Computed values

| formula | space group | functional | volume per atom [Å3/atom] |
|---|---|---|---|
| NbTaAg2O6 | R3, rhombohedral | MACE-MPA-0 (machine-learned potential) | 13 |